| Compound | Space group | Case | Theory | Remark | Result |
|---|---|---|---|---|---|
| H2O2/m-HfO2(001) (clean surface) | - | 0.95 intact molecules per nm² | HSE06-D3//r2SCAN+rVV10 | the surface is metastable, as it has a lower form; at best metastable, as a reacted form is lower in r2SCAN+rVV10; a bond of the surface opens | adsorption energy, negative when adsorption is favourable -1.77 eV |
| adsorbed CH2OH on Ir(211) with preadsorbed CH2CHCH2 at 1.8 per nm² | - | 1.09 nm² of surface per periodic cell | rev-vdW-DF2 | - | q_Bader(ads) -0.12 e; adsorbate-induced work function change -0.06 eV; highest harmonic wavenumber of the adsorbate 3325 1/cm |
| W on Zn's site near the interface of amorphous Al2O3 on amorphous InGaZn4O7 | - | 0.0 Å into the amorphous Al2O3 from interface 1 | HISS | one site in one model; the same calculation in HSE06 missed its lab check | Fermi level above the amorphous InGaZn4O7 VBM at which charge states +4 and +3 have equal formation energy 2.06 eV; Fermi level above the amorphous InGaZn4O7 VBM at which charge states +3 and +2 have equal formation energy 2.88 eV |
| aluminum nitride | - | Pd substituting for Al, charge 0, spin 3/2, about C3v symmetry, nucleus: N with 3 Al at 1.86 to 1.88 Å and 1 Pd at 2.08 Å, 2.08 Å from the atom with the most spin, mean of 4 alike | r2SCAN on HSE06 geometries | - | ¹⁴N nuclear quadrupole coupling constant 2.25 MHz; N↑ − N↓ in the atom's Voronoi cell 0.325 electrons |
| Si2H6* → SiH3SiH2* + H* on Rh(211) precovered with 1.7 hfac nm⁻² | - | 1.78 nm² cell, hfac: hexafluoroacetylacetonate | RPBE//rev-vdW-DF2 | the layer has a lower arrangement that the search missed; the search may have missed a lower arrangement of the layer; the saddle is mainly another motion than the bond's breaking | ETS − E(gas-phase reactant) 1.09 eV |
| cubic Y2O3 | Ia-3 | Al on Y's site next to Al on Y's site, charge 0, on the Y site with 6 O at 2.25 to 2.33 Å and the Y site with 6 O at 2.28 Å | r2SCAN | such values missed their lab check | initial-state chemical shift of the oxygen 1s binding energy for one atom 1.5 Å from the centre of the defect, referenced to the perfect lattice -0.57 eV; initial-state chemical shift of the oxygen 1s binding energy for one atom 1.7 Å from the centre of the defect, referenced to the perfect lattice -0.46 eV; initial-state chemical shift of the oxygen 1s binding energy for one atom 2.5 Å from the centre of the defect, referenced to the perfect lattice -0.05 eV; initial-state chemical shift of the oxygen 1s binding energy for one atom 2.7 Å from the centre of the defect, referenced to the perfect lattice 0.16 eV; O 1s binding energy shift from the defect-free crystal in the initial-state approximation, for one atom 2.8 Å from the defect centre (lower value of 2 site types at this distance) -0.13 eV; initial-state O 1s core-level binding energy shift relative to the pristine crystal for an atom 2.8 Å from the defect center (higher value of 2 inequivalent site types at that distance) 0.10 eV |
| amorphous InGaZnO4 | - | In atom (neighbours O at 2.09, 2.15, 2.18, 2.20, 2.23 and 2.30 Å; nearest metal Ga at 3.01 Å; 2.77 Å from the defect) at interstitial H (charge +1; as a hydroxyl; nearest metals Ga at 2.5 Å, Ga at 2.5 Å, In at 2.8 Å, In at 2.8 Å and Ga at 3.2 Å) | r2SCAN | not checked against measurements; a learned potential made the glass; includes a lasting rearrangement of the glass; without the cell's charged background, about 0.2 eV higher per unit of positive charge; with the core hole its sign may differ | In 1s BE shift (initial state only) vs. mean In BE of the defect-free film -0.24 eV; initial-state contribution to the In 1s binding energy shift, referenced to the same atom with no defect present -0.48 eV |
| cleavage of the Sn–O bond in the tin-oxo resist model cluster Sn(CH3)(OH)2-OSn(OH)2CH3 by aqueous H3PO4 | - | explicit solvation by 3 further H2O, 1 mol dm⁻³ etchant, mechanism in which the metal first coordinates the new ligand | PBE0-D3(BJ)/SMD//B3LYP-D4 | this method missed its lab check; includes the metal's uptake of water; the metal may hold too few waters; forms with a further bridge, which can be much lower, were left out | free energy of the pre-reaction complex with respect to the isolated reactants at 25 °C -44.1 kJ/mol; first transition-state free energy referenced to the reactants at infinite separation (tin–oxygen bond formation, 25 °C) -10.7 kJ/mol; Gibbs free energy of the intermediate (bond intact, new non-water ligand on the metal) relative to the separated reactants at 25 °C -38.1 kJ/mol |